Computed values

formula & symmetry & system & theory & remark & CBM effective mass [mₑ] & experiment \\
\hline
β-InSe & - & - & DFT (LDA) & doubtful: the gap is so narrow that the bands may be inverted & 0.05 & InSe (phase not stated): electron mass 0.143 m_e \\
orthorhombic Ge2NBr & Pmn21 & on the lattice of Ge2NCl & GLLB-SC & - & 0.30 & - \\